Calculated properties

monoclinic Ge₄Hf₃Sc₂ (space group P2₁/c)
functional: r2SCAN+rVV10
calculated band gap: 0.00 eV

cubic AgLa₁₂Ni₆ (space group Im-3)
functional: r2SCAN
density: 6.76 g/cm³
energy above competing phases: -7 meV/atom
cohesive energy: 4.33 eV/atom
states at Fermi level: 0.94 per eV per atom

(100) tetragonal AgAlSe₄Si surface (space group I-4)
functional: r2SCAN+rVV10
surface energy: 0.59 J/m²

hexagonal Al₂₇Er₉NeNi₁₈ (space group P6/mmm), no spin
functional: r2SCAN
volume: 15.3 Å³ per atom

tetragonal Ag₃Hg₂In₃Te₈ (space group P-4)
functional: HSE06
calculated band gap: 0.68 eV

(100) cubic AlMg₃Rh₂ surface (space group Fd-3m)
functional: r2SCAN
surface energy: 1.54 J/m²

orthorhombic FeI₄Li₂ (space group Pnma)
functional: r2SCAN+rVV10
largest atomic moment: 3.44 μB
magnetisation: 0.00 T
lead of parallel spins over the best other order: -18 meV per magnetic atom

W2C (space group Pbcn)
functional: r2SCAN
bulk modulus: 353 GPa

monoclinic AsMnS₃ (space group C2/m)
functional: r2SCAN+rVV10
largest atomic moment: 4.34 μB
magnetisation: 0.00 T
lead of parallel spins over the best other order: -43 meV per magnetic atom

rhombohedral Al₁₅Mg₈O₃₂Pd (space group R-3m)
functional: r2SCAN
remark: the magnetic order is undecided
largest atomic moment: 0.55 μB
magnetisation: 0.02 T
lead of parallel spins over the best other order: 0.0 meV per magnetic atom

tetragonal GeSe₄Zn₂ (space group I-42m)
functional: r2SCAN+rVV10
net magnetic moment: 0.00 μB per atom

rhombohedral Ga₄HgSb₄Te (space group R3m)
functional: DD-RSH-CAM
calculated band gap by DD-RSH-CAM: 0.69 eV